DFT results

[DFT-LDA] ZrAgGa in P-62m: DOS within ~0.2 eV of EF = 0.368 states/eV per atom
[GGA-PBEsol] V6NiSn in Pm-3: DOS within ~0.2 eV of EF = 1.715 states/eV per atom
[rev-vdW-DF2] TiSiC2 in Pmm2: DOS within ~0.2 eV of EF = 0.401 states/eV per atom
[HSE] In3As2Sb in Immm: DOS within ~0.2 eV of EF = 0.460 states/eV per atom
[rev-vdW-DF2] Bi3S4 in C2/m: DOS within ~0.2 eV of EF = 0.281 states/eV per atom
[GGA-PBEsol] ZrWCrC in P-6m2, on the lattice of ZrTaCrC: DOS within ~0.2 eV of EF = 1.047 states/eV per atom
[DFT-LDA] Li8In in I4/mmm, on the lattice of Li8Ag (remark: doubtful: the k-mesh, or the interpolation on it, may be too coarse): DOS within ~0.2 eV of EF = 0.402 states/eV per atom
[BEEF-vdW] MgSc3S in Cmmm: DOS within ~0.2 eV of EF = 0.736 states/eV per atom
[GGA-PBEsol] CdHgSeTe in P4/nmm: DOS within ~0.2 eV of EF = 0.463 states/eV per atom
[PBEsol+SOC] Fe6BSi2 in P-62m: DOS within ~0.2 eV of EF = 0.574 states/eV per atom, highest spin magnetic moment among all atomic sites = 2.198 Bohr magnetons, max. abs. orbital moment on a single atom = 0.050 Bohr magnetons
[MVS] Co3C in R-3c: DOS within ~0.2 eV of EF = 1.018 states/eV per atom, spin polarisation of the electronic states near the Fermi level = -78.39 %, highest spin magnetic moment among all atomic sites = 1.406 Bohr magnetons
[BEEF-vdW] CaInF6 in Fm-3m, +3% biaxial strain in the (001) plane (remark: doubtful: the average over energy may be far from the value at the Fermi level itself, and can even change the other way): DOS within ~0.2 eV of EF = 1.812 states/eV per atom
[r2SCAN+SOC] Ti3Sn in Cmcm: DOS within ~0.2 eV of EF = 0.889 states/eV per atom
[GGA-PBEsol] HfZr2In in P4/mmm: DOS within ~0.2 eV of EF = 0.767 states/eV per atom, G_VRH = 57.39 GPa, Hill Young's modulus EH = 146.3 GPa, elastic stiffness coefficient c11 = 155.7 GPa, elastic stiffness coefficient c12 = 81.33 GPa, elastic stiffness coefficient c13 = 85.80 GPa
[DFT-LDA] PdNiSi2 in P4mm: DOS within ~0.2 eV of EF = 0.287 states/eV per atom, mean magnitude of the group velocity on the Fermi surface = 6.196 10⁵ m/s
[r²SCAN] cubic LaCuO3, at 4 GPa: DOS within ~0.2 eV of EF = 0.214 states/eV per atom